{"compound": "clean Si(111)-2×2 with adatoms", "system": "reaction Ge2H6(g) → GeH3* + GeH3* (dissociative adsorption; GeH3 goes to the Si rest atom and GeH3 to the Si adatom) at an adatom and the nearest rest atom (bare Si and bare Si), 1.54 nm² cell", "method": "transition-state theory on rev-vdW-DF2//r2SCAN+rVV10", "remark": "r2SCAN+rVV10 missed its lab check on barriers", "log10 of the rate in s⁻¹ per unoccupied site for gas-phase reactant at 1 Torr crossing the barrier at 400 °C": 0.4, "log10 of the rate in s⁻¹ per unoccupied site for gas-phase reactant at 1 Torr crossing the barrier at 600 °C": 0.8, "log10 of the rate in s⁻¹ per unoccupied site for gas-phase reactant at 1 Torr crossing the barrier at 800 °C": 1.1, "log10 of the rate in s⁻¹ per unoccupied site for gas-phase reactant at 1 Torr crossing the barrier at 1000 °C": 1.3, "lg(k/s⁻¹), adsorbed state → TS, at 400 °C": 8.1, "lg(k/s⁻¹), adsorbed state → TS, at 600 °C": 9.0}
{"compound": "amorphous SiO2 with an OH coverage of 4.1 nm⁻²", "system": "etch step (*O)SiF3 + HCl(g) → *OH + SiClF3(g) (HCl breaking the last Si-O back bond; once the site has reacted with 1 HF), bonded neighbors of one Si in the initial state: F (1.56 Å), F (1.57 Å), F (1.57 Å), O (1.59 Å), lateral cell area 1.45 nm²", "method": "transition-state theory on rev-vdW-DF2//r2SCAN+rVV10", "remark": "r2SCAN+rVV10 missed its lab check on barriers; one patch of a glass that a learned potential made; one site of one small amorphous model; the surface is metastable, as it has a lower form", "base-10 logarithm of the forward rate per unoccupied site in s⁻¹, from the gas at 1 Torr, 25 °C": -14.7, "base-10 logarithm of the forward rate per unoccupied site in s⁻¹, from the gas at 1 Torr, 250 °C": -7.6, "base-10 logarithm of the forward rate per unoccupied site in s⁻¹, from the gas at 1 Torr, 600 °C": -3.7, "log10 of the rate coefficient in s⁻¹ for crossing the activation barrier from the adsorbed state, 25 °C": -9.5, "log10 of the rate coefficient in s⁻¹ for crossing the activation barrier from the adsorbed state, 250 °C": -0.4, "log10 of the rate coefficient in s⁻¹ for crossing the activation barrier from the adsorbed state, 600 °C": 4.5}